Simulation summary

## (111) VMo surface [No. 221]
r2SCAN results
WF: 4.09 eV

## (001) VCrGaN surface [No. 62]
r2SCAN results
WF: 4.10 eV

## (10-11) Sm2Cr2Co15 surface [No. 166]
r2SCAN results
WF: 3.72 eV

## (02-21) Ta2Mn3Co surface [No. 166]
r2SCAN results
WF: 4.36 eV

## (110) Mo4CP2 surface [No. 55]
r2SCAN results
WF: 4.81 eV

## (001) LaFe2Ge2 surface [No. 139]
r2SCAN results
WF: 2.06 eV

## Co4Pd [I4/m], (231) surface
r2SCAN+rVV10 results
WF: 4.58 eV

## (021) MnCoAl surface [No. 63]
r2SCAN results
WF: 3.86 eV

## (100) MnS2 surface [No. 58]
r2SCAN+rVV10 results
WF: 6.40 eV

## (121) Co4Pt surface [No. 87]
r2SCAN results
WF: 5.01 eV

## (20-1) Ca2CoPd2Si surface [No. 12], spin-unpolarized
PBEsol results
WF: 2.60 eV

## (110) CoPd5Si2 surface [No. 2]
r2SCAN results
WF: 4.97 eV

## Ti3W4C5 [R-3m], (01-18) surface
r2SCAN results
WF: 3.92 eV

## Ca7Ni13 [Cmcm], (100) surface
r2SCAN results
WF: 2.98 eV

## PtHg [P6/mmm], (10-10) surface
r2SCAN results
WF: 4.79 eV

## (01-12) Mn2Fe2Co surface [No. 166]
r2SCAN results
WF: 3.56 eV

## HgSnGeAs2 [Imma], (107) surface
r2SCAN+rVV10 results
WF: 4.87 eV

## (211) TiMo2Si surface [No. 131]
r2SCAN results
WF: 3.89 eV

## (011) Mn2Co4SiAs surface [No. 11]
r2SCAN results
WF: 4.30 eV

## (111) Zr3O surface [No. 65]
r2SCAN results
WF: 3.48 eV

## (112) Y2Rh3AuHg2 surface [No. 115]
r2SCAN+rVV10 results
WF: 4.05 eV

## Hf3Ti4Fe16In [P-43m], (100) surface
r2SCAN results
WF: 4.00 eV

## (10-17) ScZrTa4C4 surface [No. 166]
r2SCAN results
WF: 3.79 eV

## (101) Mn2CuGa surface [No. 123]
r2SCAN results
WF: 4.20 eV

## (210) Mn3Ge surface [No. 223]
r2SCAN results
WF: 4.22 eV

## (11-21) LaCoNiIr3 surface [No. 187]
r2SCAN results
WF: 4.29 eV

## (010) Sr3Co2Ni4P6 surface [No. 71]
r2SCAN results
WF: 1.70 eV

## Zr6Pb3C2O [P63/mcm], (10-12) surface
r2SCAN results
WF: 3.45 eV

## BaIn2Sn2Sb2 [R-3m], (01-15) surface
r2SCAN results
WF: 3.98 eV

## (113) V4MnFe3 surface [No. 123]
r2SCAN results
WF: 3.80 eV

## (001) Zr8TaN9 surface [No. 139]
r2SCAN results
WF: 2.27 eV

## (310) β-Mn-type Mo3Al2C surface
r2SCAN results
WF: 4.36 eV